DFT results

[hybrid DFT (HSE06)] 4H-SiC [P63mc], F on C's site next to vanadium (V, which isn't a vacancy) on Si's site, 4H polytype, charge +2, spin 1, on the hexagonal site of C and the quasi-cubic site of Si, about C1 symmetry, nucleus: C with 3 Si at 1.85 to 1.86 Å and 1 V at 2.00 Å, 2.0 Å from the atom with the most spin: A(¹³C) principal value (smallest in magnitude) = -13.4 MHz, intermediate-magnitude principal value of the ¹³C hyperfine tensor = -14.4 MHz, largest-magnitude principal value of the ¹³C hyperfine tensor = -14.6 MHz, core-polarization correction to the ¹³C Fermi-contact hyperfine coupling = 2.15 MHz
[hybrid DFT (HSE06)] diamond (carbon), point defect Co_C, charge 0, spin 1/2, about C2v symmetry, nucleus: C with 4 C at 1.54 to 1.55 Å, 2.99 Å from the atom with the most spin, mean of 4 alike: A(¹³C) principal value (smallest in magnitude) = 3.62 MHz, intermediate-magnitude principal value of the ¹³C hyperfine tensor = 4.25 MHz, largest-magnitude principal value of the ¹³C hyperfine tensor = 6.40 MHz, core-polarization correction to the ¹³C Fermi-contact hyperfine coupling = -0.37 MHz